DFT results

Q: What does constrained RPA (on r²SCAN's bands without spin) give for CdI2-type TiCl2 in P-3m1 (bands: r2scan)?
A: The on-site Coulomb repulsion U in the frontier d bands from constrained RPA is 4.7 eV, the JH (cRPA, frontier d bands) is 0.41 eV, the correlation strength U/W of the frontier d bands from constrained RPA is 3.36 and the ion-to-ion electron-transfer cost over the orbitals' spread due to hopping is 2.35.

Task: estimate the r2SCAN result for Fe₁₃PdPr₆ in I4/mcm, tetragonal.
Answer: cell volume per atom 18.9 Å3/atom

Q: What does r2SCAN give for K₂MnO₂ in Ibam, orthorhombic?
A: The formation energy with respect to competing phases is 53 meV atom⁻¹.

Q: What does r2SCAN give for CZSiS in Pc, monoclinic?
A: The bulk modulus B0 is 86 GPa.

Task: estimate the PBE result for chalcopyrite beryllium silicon nitride.
Answer: crystallographic density Dx 3.19 g/cm3 and cohesive energy 5.91 eV/atom
Measurements on BeSiN2 (wurtzite, P63mc) find a density of 3.24 g/cm³ (X-ray density).

Task: estimate the r2SCAN result for CuF₆Pd in R-3, rhombohedral.
Answer: cell volume per atom 11.9 Å3/atom

Task: estimate the HSE06 result for CoKO₂ in I-42d, tetragonal.
Answer: net magnetic moment μ 0.00 μB per atom

Task: estimate the PBE result for As₃CuTi₅ in P6₃/mcm, hexagonal.
Answer: crystallographic density Dx 6.39 g/cm3, formation energy with respect to competing phases 41 meV atom⁻¹, cohesive energy 5.07 eV/atom and D(EF) 0.56 per eV per atom

Task: estimate the r2SCAN result for S₃SbTl₃ in R3m, rhombohedral.
Answer: high-frequency dielectric constant ε∞ (r2SCAN) 10.38

Q: What does optB86b-vdW give for I₃OP in P2₁/m, monoclinic?
A: The formation enthalpy is -0.46 eV/atom.

Q: What does HSE06 give for Li₂Se₃Sn in P-31m, trigonal?
A: The calculated minimum direct band gap is 1.67 eV.

Task: estimate the HSE06+D3 result for gallium oxide chloride in Pca2₁, orthorhombic.
Answer: cell volume per atom 19.6 Å3/atom